When In₂GaPAs₂(11-20) surface (P3m1, no. 156) (film thickness 4.2 Å) is calculated with HSE06 hybrid DFT, the ionization potential is 5.68 eV.
We ran revPBE on the (010) surface of Ge2STe (Cm) (6.0 Å film) and found that its ionization potential is 4.89 eV.
We ran HSE06@PBE on a sheet of InSb3SeS2Te3 (remark: doubtful) and found that its ionization potential is 5.68 eV.
We ran DFT-LDA on BeZnO₂(1 1 0) surface (I-42d, no. 122) (film thickness 7.6 Å) and found that its ionization potential is 6.68 eV.